First-principles data

baddeleyite (zirconium dioxide), S_O, charge +3, spin 1/2, on the O site with 3 Zr at a mean 2.09 Å, about C1 symmetry, nucleus: Zr with 7 O at 2.02 to 2.38 Å, 3.46 Å from the atom with the most spin / HSE (remark: this charge is never the stable one; the isotropic part is numerically unsure by about 3 MHz; the isotropic part lacks core polarization) / principal ⁹¹Zr hyperfine value (smallest in size) -3.82 MHz / principal ⁹¹Zr hyperfine value (middle in size) -4.33 MHz / principal ⁹¹Zr hyperfine value (largest in size) -9.39 MHz